Computed values

Task: estimate the PBEsol+DMFT result for VTe₂ (space group Pnnm, no. 58) (cell parameters taken from MnTe₂).
Answer: calculated energy gap 0.00 eV

Task: estimate the r2SCAN+D4+SOC result for C2P2O6S2 (space group C2/c) (at 6 GPa).
Answer: mh* (harmonic average over directions) 0.949 m_e